Formula & Symmetry & System & Theory & Result \\
\hline
4H-SiC & P63mc & Ti on Si's site next to interstitial H, 4H polytype, charge -1, on the Si site with 4 C at 1.88 to 1.89 Å & r2SCAN & Bader charge of C (one atom 3.5 Å from the defect's centre) -2.73 e; Bader charge of C (mean over 2 atoms 4.2 Å from the defect's centre) -2.73 e \\
TiSi$_2$ & Cmcm, #63 & C$_{i}$ diffusion, top of the minimum-energy path for diffusion along [001], 3 Si and 1 Ti in the coordination shell of C & r2SCAN & Bader charge of C -2.42 e; Bader volume of C 13.3 Å³ \\